NbCo4Al in F-43m, -0.75% uniaxial strain along [001] / r²SCAN (remark: without LO-TO splitting) / highest zone-center phonon frequency 401 cm-1